## ZrIrH6 (zirconium iridium hydride) (F-43m, #216)
r²SCAN results
cell volume per atom: 8.7 Å^3/atom